Simulation summary

Zr5Al3C2 (Cmcm) / DFT (r2SCAN) / formation enthalpy -0.68 eV atom⁻¹
AgAu6Zn2Al (P4mm) / r2SCAN+rVV10 / formation enthalpy -0.20 eV atom⁻¹
Mg3IrO5 (P-421m) / DFT (r2SCAN) / formation enthalpy -2.20 eV atom⁻¹
monoclinic HgBaGe2O6 (No. 14) / DFT (r2SCAN) / formation enthalpy -1.84 eV atom⁻¹
monoclinic CoNiLi2O4 (No. 15) / r2SCAN+U / formation enthalpy -1.60 eV atom⁻¹
monoclinic ScSi3N5 (No. 11) / DFT (r2SCAN) / formation enthalpy -1.41 eV atom⁻¹
Cu2Sn3SiN4 (P21) / r2SCAN+rVV10 / formation enthalpy -0.20 eV atom⁻¹
tetragonal Mn6WNb (No. 123) / DFT (r2SCAN) / formation enthalpy 0.11 eV atom⁻¹